Task: estimate the PBEsol result for Cu<sub>3</sub>Fe<sub>2</sub> (I4/mmm, no. 139).
Answer: cell volume per atom 11 Å3/atom